Simulation summary

[r²SCAN with half a core hole] amorphous InGaZnO4 (cooled at 3 K/ps), O atom (neighbours Zn at 1.95 Å (which has 4 O), In at 2.01 Å (4 O), In at 2.09 Å (5 O)), defect-free, quenched sample 2, 1 eV broadening, energy scale calibrated to ZnO's measured peak (remark: not checked against measurements; a learned potential made the glass): σ_peak (O K-edge absorption, 1st of 3 peaks) = 1.15 Mb, absolute height of the 2nd of 3 peaks in the oxygen K-edge absorption spectrum = 0.77 Mb, oxygen K-edge X-ray absorption cross section at peak 3 of 3 = 0.86 Mb